DFT results

Q: What does optB88-vdW//r²SCAN+rVV10 give for the reaction Hf(NMe2)4 → C8H23HfN4* + H* (by C-H scission; Hf(NMe2)4 = tetrakis(dimethylamido)hafnium) at a full inhibitor layer of FC6H4NH2 (bound by FC6H4NH2 → C6H5NF* + ½ H2; 2.7 per nm²) on pristine W(110) (1.48 nm² of surface per supercell) (remark: not checked against measurements; a product has no bond to the surface, and might desorb; other bonds change too)?
A: The reaction energy (from the separated reactants to the adsorbed products) is -2.90 eV.

Task: estimate the rev-vdW-DF2//r²SCAN+rVV10 result for the reaction O-H* + MoCl5 → O-MoCl4* + HCl at a full inhibitor layer of 1,2-ethanedithiol (bound by ethanedithiol + OH* → C2H5S2* + H2O; 2.7 per nm²) on a-Al2O3 with a surface OH coverage of 7.2 per nm² (1.11 nm² of surface per supercell) (remark: not checked against measurements; one patch of a glass that a learned potential made; the slab has a lower form).
Answer: reaction energy (from the separated reactants to the adsorbed products) 0.28 eV

Task: estimate the optB88-vdW//r²SCAN+rVV10 result for the reaction Ge-H* + MoCl5 → Ge-MoCl4* + HCl on dimerized (100) face of Si0.5Ge0.5 (2×1 reconstruction, every dimer atom singly H-terminated) (1.22 nm² of surface per supercell) (remark: not checked against measurements; one random arrangement of the alloy).
Answer: reaction energy (from the separated reactants to the adsorbed products) -0.76 eV, reaction energy (from the separated reactants to the separated products) -0.62 eV and desorption energy of the gaseous product 0.14 eV

Q: What does rev-vdW-DF2//r²SCAN+rVV10 give for the reaction Rh(acac)3 → Rh(acac)2* + acac* (Rh(acac)3 = tris(acetylacetonato)rhodium) on bare Ru(0001) (1.57 nm² cell) (remark: not checked against measurements)?
A: The reaction energy (from the separated reactants to the adsorbed products) is -3.72 eV.

Task: estimate the rev-vdW-DF2//r²SCAN+rVV10 result for the reaction Si-H* + Mo(NtBu)2(NMe2)2 → Si-(Mo(NtBu)2(NMe2)2·H)* (Mo(NtBu)2(NMe2)2 = bis(tert-butylimido)bis(dimethylamido)molybdenum) on Si(100)-(2×1) with H-Si-Si-H surface dimers (one H per dimer atom) (2.36 nm² of surface per supercell) (remark: not checked against measurements).
Answer: reaction energy (from the separated reactants to the adsorbed products) -0.28 eV

Task: estimate the optB88-vdW//r²SCAN+rVV10 result for the reaction Ru(EtCp)* + H2 → RuH* + EtCpH on TiN(111), with a full layer of O in the places of the next N, and H on one O in three, carrying the product of O-H* + Ru(EtCp)(NC4H4) → O-Ru(EtCp)* + pyrrole (0.93 nm² of surface per supercell) (remark: not checked against measurements; the precursor's own reaction is doubtful).
Answer: reaction energy (from the separated reactants to the separated products) 2.74 eV

Q: What does rev-vdW-DF2//r²SCAN+rVV10 give for the reaction MoCl5 → MoCl4* + Cl* at a full inhibitor layer of pyridine (bound by pyridine → C5H4N* + ½ H2; 5.2 per nm²), less one molecule per cell, on bare cubic TaN(100), distorted (1.54 nm² cell) (remark: not checked against measurements; its electronic state is in doubt; the ideal slab's distortion is peculiar to this cell)?
A: The reaction energy (from the separated reactants to the adsorbed products) is -2.24 eV.

Q: What does r²SCAN+rVV10 give for the reaction CoCp(CO)2 → Co(C5H5)(CO)* + CO* (CoCp(CO)2 = dicarbonyl(cyclopentadienyl)cobalt) at a full inhibitor layer of acetylacetone (enol) (bound by Hacac → C5H7O2* + ½ H2; 2.7 per nm²) on pristine Co(0001) (1.47 nm² of surface per supercell) (remark: not checked against measurements; the inhibitors move aside, over an unknown barrier)?
A: The reaction energy (from the separated reactants to the adsorbed products) is -0.84 eV.